Calculated properties

When Sr₃BaCl₄F₄ (I4mm, no. 107) is calculated with DFT (r2SCAN), the minimum optical phonon frequency ω_min at the Γ point (imaginary modes negative) is 69.40 1/cm, the ⟨ε_∞⟩ is 2.587, the polarization-averaged long-wavelength refractive index is 1.608 and the birefringence (n_e − n_o) is -0.032.
When PoTeCl2 (C2/m) is calculated with PET-MAD-S 1.6+D3(BJ) (machine-learned potential), the Voigt–Reuss–Hill shear modulus is 8.03 GPa, the E_Hill is 21.54 GPa, the maximum phonon frequency at Γ (simulation cell) is 287.6 1/cm and the Poisson's ratio (Voigt–Reuss–Hill average) is 0.342.
When ZnCuY₂As₂O₂ (P4̄m2, no. 115) is calculated with hybrid DFT (HSE06), the theoretical bandgap energy is 0.00 eV.
When cubic potassium tantalate is calculated with DFT (PBEsol), the theoretical bandgap energy is 2.08 eV. In the lab, it shows a band gap of 3.4 eV.
When BaY2ZnSe5 (I4/mcm) is calculated with HISS, the theoretical bandgap energy is 1.74 eV.
When GaInAlBSbAs₃ (Pm, no. 6) is calculated with LAK (remark: doubtful: it includes the strain energy of another functional's geometry), the ΔH_f is -0.18 eV/atom.
When RuMoZr (I4mm, no. 107) is calculated with PET-OMat-S (machine-learned potential), the single-crystal elastic constant C44 is 75.66 GPa, the Poisson's ratio (Voigt–Reuss–Hill average) is 0.370, the polycrystalline longitudinal sound velocity is 5.154 km s⁻¹, the transverse wave speed c_T in a polycrystalline solid is 2.341 km s⁻¹ and the Debye characteristic temperature from elastic data is 304.9 K.
We ran PET-MAD-S 1.6+D3(BJ) (machine-learned potential) on C4F12P2 (P-1) and found that its bulk elastic modulus is 10 GPa.
When ordered GeTe₁.₅Se₀.₅ (Cm, no. 8) is calculated with HSE06+D3(BJ), the ΔH_f is -0.02 eV/atom.
We ran MACE-MPA-0 (machine-learned potential) on Pt₃Nb (P6₃/mmc, no. 194) and found that its single-crystal elastic constant C44 is 79.73 GPa, its Poisson's ratio (Voigt–Reuss–Hill average) is 0.333, its polycrystalline longitudinal sound velocity is 4.733 km s⁻¹, its transverse wave speed c_T in a polycrystalline solid is 2.370 km s⁻¹ and its Debye characteristic temperature from elastic data is 314.9 K.
We ran HISS on SnCuScMg (F4̄3m, no. 216) and found that its bulk elastic modulus is 72 GPa.
We ran HSEsol on Cd₃As₂O₈ (P1̄, no. 2) (remark: without LO-TO splitting) and found that its highest Γ-point phonon frequency is 876 1/cm.